r2SCAN gives orthorhombic Li₂PbGeS₄ (space group Cmmm) a formation energy of -0.7 eV per atom.
r2SCAN predicts that orthorhombic Li₄Ge₅O₁₂ (space group I2₁2₁2₁) has a formation energy of -2.0 eV per atom.
PBEsol predicts that orthorhombic Li₂MgCd₂Ga (space group Pmma) has a formation energy of -0.2 eV per atom.
r²SCAN+rVV10 gives monoclinic CsSiBr₃ (space group P2₁/m) a formation energy of -1.1 eV per atom.
r²SCAN+rVV10 gives trigonal Sr(OH)₂ (space group P3̄m1) a formation energy of -2.0 eV per atom. Measurements on Sr(OH)2 (Pnma) find a formation enthalpy of -959.4 kJ/mol (298 K).
r2SCAN predicts that monoclinic LiTi₂N₃ (space group C2/m) has a formation energy of -1.6 eV per atom.
PBE gives SrCuO2 (space group Cmcm) a formation energy of -1.7 eV per atom.
HSE06 gives Ag2InGaSe4 (space group I-4) a formation energy of -0.6 eV per atom.